At the r²SCAN level, an Y substitutional on Th in ThSbTe (P4/nmm) (1 in every 8 substituted) shows a DOS near E_F (about ±0.4 eV) of 0.381 states/eV per atom.
According to LAK, a neutral missing Mo atom (site 1 of 2) in ordered W0.25Mo0.75C (Pmm2) (32-atom supercell) has a DOS near E_F (about ±0.4 eV) of 0.274 states/eV per atom.
At the r2SCAN+rVV10 level, Fe2Co3 (I4/mmm) shows a DOS near E_F (about ±0.4 eV) of 0.447 states/eV per atom, an electron spin polarization in an energy window around E_F of -40.07 % and a maximum local spin moment of 2.956 μB.
At the optB86b-vdW level, a Ga substitutional on Al in WAl12 (Im-3) (1 in every 24 substituted) shows a DOS near E_F (about ±0.4 eV) of 0.329 states/eV per atom.
At the r2SCAN+rVV10 level, a Pb substitutional on Bi in BiVS4 (P-6m2) (1 in every 4 substituted) shows a DOS near E_F (about ±0.4 eV) of 0.655 states/eV per atom.
According to r2SCAN+SOC, a Cl substitutional on Se (next to 4 Mg and 2 Zn) in ordered Mg0.5Zn0.5Se (P4/mmm) (1 in every 16 substituted) has a DOS near E_F (about ±0.4 eV) of 0.050 states/eV per atom.
At the r²SCAN level, RuNiAgAl2 (I4mm) shows a DOS near E_F (about ±0.4 eV) of 0.463 states/eV per atom.
According to rSCAN, ordered Hf0.5Zr0.5N (P-6m2) has a DOS near E_F (about ±0.4 eV) of 0.251 states/eV per atom.
At the GGA-PBEsol level, a neutral Cu vacancy in Al2Cu (P-3m1) (27-atom cell) shows a DOS near E_F (about ±0.4 eV) of 0.288 states/eV per atom.
According to GGA-PBEsol, a Pb substitutional on Sn (next to 6 Au) in Au5InSn6 (C2/m) (doped with 16.7% lead) has a DOS near E_F (about ±0.4 eV) of 0.400 states/eV per atom.
At the GGA-PBE level, Sc4AlCu3 (Im-3m) shows a DOS near E_F (about ±0.4 eV) of 0.826 states/eV per atom and an excess enthalpy over a mechanical mixture of Pm-3m ScCu and Pm-3m ScAl of 17.87 meV atom⁻¹.
At the optB88-vdW level, C15 HfW2 shows a DOS near E_F (about ±0.4 eV) of 0.464 states/eV per atom.